Calculated properties

crystal	space group	functional	elastic Debye temperature [K]
monoclinic NiCoFe₈Mn₄	C2	SevenNet-0 (machine-learned potential)	444.8